* NiCu2Y6Mg3 [Cmmm]: r2SCAN+rVV10 DOS near E_F (about ±0.4 eV) 0.701 states/eV per atom
* ordered VS0.5Te1.5 [P-3m1]: r2SCAN+rVV10 DOS near E_F (about ±0.4 eV) 0.323 states/eV per atom, spin polarisation near the Fermi level 35.45 %, highest spin magnetic moment among all atomic sites 1.186 μ_B